Computed values

With HSE06, we obtain for interstitial O near the interfaces of the HfO₂/SiO₂/Si(001) structure (0.9 Å into the amorphous HfO2 from interface 2, the first interface of SiO2 with HfO2, bonded to 1 Hf + 1 O + 1 Si at charge 0, bonded to 1 Hf + 2 Si at charge -2) (remark: one site in one model; one charge is only metastable; includes a wider rearrangement of the stack; the defect moves or rebonds away from this site; not converged with the cell's size; its depth differs with its charge; this method missed its lab check) a thermodynamic transition level ε(-1/-2) relative to the Si valence band maximum of -1.65 eV, a distance of the (-1/-2) trap level below EC of Si of 2.77 eV, a (-1/-2) charge transition level above the VBM of amorphous SiO₂ of 1.86 eV, a thermodynamic transition level (-1/-2), energy below the conduction band minimum of amorphous SiO₂ of 5.62 eV, a (-1/-2) charge transition level above the VBM of amorphous HfO₂ of 1.55 eV and a thermodynamic transition level (-1/-2), energy below the conduction band minimum of amorphous HfO₂ of 4.01 eV.